Simulation summary

monoclinic Pd6SbAs2 (space group #12) / DFT (r2SCAN) / formation energy: -0.30 eV per atom
orthorhombic difluorophenol (space group #19) / r2SCAN+rVV10 / formation energy: -0.47 eV per atom
triclinic C19H14O2 (space group #2) / r2SCAN+rVV10 / formation energy: -0.08 eV per atom
tetragonal TaRu3 (space group #139) / DFT (r2SCAN) / formation energy: -0.18 eV per atom
tetragonal SrRhPdGe2 (space group #119) / DFT (r2SCAN) / formation energy: -0.75 eV per atom
hexagonal Ca3Pd2In3Ge (space group #189) / DFT (r2SCAN) / formation energy: -0.65 eV per atom
Ba3Si23 (space group Pm-3n) / DFT (r2SCAN) / formation energy: -0.10 eV per atom
hexagonal MnFeP (space group #189) / DFT (r2SCAN) / formation energy: -0.54 eV per atom
tetragonal NbFeRh14 (space group #123) / DFT (r2SCAN) / formation energy: -0.15 eV per atom
orthorhombic Nb6Mo5Ru (space group #71) / DFT (r2SCAN) / formation energy: -0.19 eV per atom
orthorhombic Cu8ZnAl4 (space group #25) / DFT (r2SCAN) / formation energy: -0.12 eV per atom
Ag15AuIn4 (space group P4/mmm) / DFT (r2SCAN) / formation energy: -0.04 eV per atom